Computed values

formula  space group  system  method  result
CoMoNb$_2$  Fm$\bar{3}$m  zirconium dopant on a niobium site, 1 in every 16 substituted  PBEsol  mean density of states in a window of roughly ±0.4 eV centred on E$_F$ 0.813 states/eV per atom; near-E$_F$ spin polarization 19.40 %; total magnetic moment per cell 7.511 μB; largest local magnetic moment (spin contribution) 0.982 μB
TiNiSi-type GePtTi  -  -  r2SCAN  mean density of states in a window of roughly ±0.4 eV centred on E$_F$ 0.400 states/eV per atom
HfGa2-type Al$_2$Ti  -  palladium dopant on an aluminum site (next to 8 Al and 4 Ti), Pd doping level: 6.25%  PBEsol  mean density of states in a window of roughly ±0.4 eV centred on E$_F$ 0.486 states/eV per atom
Ag$_3$SiTe$_4$  I$\bar{4}$2m  aluminum dopant on a silicon site, 1 in every 5 substituted  HSE06  mean density of states in a window of roughly ±0.4 eV centred on E$_F$ 0.483 states/eV per atom
AuMg$_3$Pt$_{12}$  P4/mmm  -  BEEF-vdW  mean density of states in a window of roughly ±0.4 eV centred on E$_F$ 0.863 states/eV per atom
Ni$_2$PdPtSi$_2$  P4mm  copper dopant on a nickel site, 1 in every 8 substituted  HISS  mean density of states in a window of roughly ±0.4 eV centred on E$_F$ 0.174 states/eV per atom
Ge$_2$PdPtSi$_2$V$_6$  Pm  -  MS-PBEl  mean density of states in a window of roughly ±0.4 eV centred on E$_F$ 0.683 states/eV per atom
LaNRu$_2$Si$_2$  I4/mmm  germanium dopant on a silicon site, Ge doping level: 5.56%  r2SCAN  mean density of states in a window of roughly ±0.4 eV centred on E$_F$ 0.333 states/eV per atom
Au$_2$InSb  Pm  -  HSE06  mean density of states in a window of roughly ±0.4 eV centred on E$_F$ 0.350 states/eV per atom
PdPtSi  P4/nmm  indium dopant on a silicon site, 1 in every 8 substituted  r2SCAN  mean density of states in a window of roughly ±0.4 eV centred on E$_F$ 0.148 states/eV per atom
MoNbS$_{10}$Ta$_3$  R3m  neutral sulfur vacancy defect (site 6 of 10), 45-atom supercell  r²SCAN+D3(BJ)  mean density of states in a window of roughly ±0.4 eV centred on E$_F$ 0.473 states/eV per atom
Cu$_4$HfIr  F$\bar{4}$3m  niobium dopant on a hafnium site, 1 in every 4 substituted  r2SCAN  mean density of states in a window of roughly ±0.4 eV centred on E$_F$ 0.532 states/eV per atom